First-principles data

gallium(II) sulfide (R-3m, no. 166), indium replacing gallium (In_Ga), 1 in 14
functional: PBE+D3(BJ)
substitution energy: 0.34 eV

L12 AuCu3, mercury replacing gold (Hg_Au), 1 in 8
functional: PET-OMat-S (machine-learned potential)
substitution energy: 0.78 eV

Hf2SSe2Te (P3m1, no. 156), antimony replacing tellurium (Sb_Te), 1 in 4
functional: PET-MAD-S 1.6 (machine-learned potential)
remark: doubtful: it includes the strain energy of another functional's geometry
substitution energy: 1.53 eV

ordered Hg0.4Zn0.6S (Cm, no. 8), arsenic replacing sulfur (As_S) (site 2 of 5), 1 in 15
functional: r²SCAN+D4
remark: doubtful: it includes the strain energy of another functional's geometry
substitution energy: 2.63 eV

Na4HgP2 (R-3m, no. 166), arsenic replacing phosphorus (As_P), 1 in 8
functional: DFT-PBEsol
substitution energy: -0.10 eV

Al3BiAsSb (P3m1, no. 156), gallium replacing aluminum (Ga_Al) (next to 1 As and 3 Sb), 1 in 12
functional: DFT (LDA)
substitution energy: 0.16 eV

SnGe5 (P3m1, no. 156), indium replacing tin (In_Sn), 1 in 4
functional: LAK
remark: doubtful: it includes the strain energy of another functional's geometry
substitution energy: 0.17 eV

YAl2 (Fd-3m), Sn substituting for Al, 1 in 16
functional: PET-MAD-S 1.6 (machine-learned potential)
substitution energy: 0.14 eV

ordered Ga0.5Al1.5O3 (R-3, no. 148), cadmium replacing gallium (Cd_Ga), 1 in 4
functional: MACE-MPA-0 (machine-learned potential)
substitution energy: 3.58 eV

GaB2P3 (P3m1, no. 156), germanium replacing phosphorus (Ge_P) (next to 1 B), 1 in 12
functional: DFT-PBE
remark: doubtful: it includes the strain energy of another functional's geometry
substitution energy: 1.20 eV

ditungsten boride (I4/mcm, no. 140), tantalum replacing tungsten (Ta_W), 1 in 16
functional: r²SCAN+SOC
remark: doubtful: it includes the strain energy of another functional's geometry
substitution energy: -0.65 eV

PbZnS2 (R3m, no. 160), fluorine replacing sulfur (F_S) (3-fold site), 1 in 14
functional: r²SCAN+rVV10
substitution energy: -0.86 eV

ordered Sn0.25Ge0.625Si0.125 (P3m1, no. 156), boron replacing silicon (B_Si), 1 in 4
functional: optB88-vdW
remark: doubtful
substitution energy: 0.87 eV

2H-WS2 (P63/mmc), V substituting for W, under +4.5% of biaxial strain in the (0001) plane, 1 in 8
functional: PET-OMat-S (machine-learned potential)
remark: doubtful: it includes the strain energy of another functional's geometry
substitution energy: -0.34 eV

C15 ZrMo2 (Fd-3m), V substituting for Mo, 1 in 16
functional: DFT-PBEsol
substitution energy: -0.04 eV

YGaN2 (P-4m2, no. 115), calcium replacing yttrium (Ca_Y), 1 in 8
functional: SevenNet-0 (machine-learned potential)
substitution energy: 1.93 eV